| crystal | space group | theory | energy of formation [eV/atom] |
|---|---|---|---|
| Cu2MnSn | Cmcm | PBEsol | 0.1 |